1. orthorhombic O<sub>9</sub>Pb<sub>3</sub>Ti<sub>2</sub>Zr (Cmm2, no. 35), +2.4% uniaxial strain along [010]: DFT (PBEsol) calculated minimum direct band gap 2.617 eV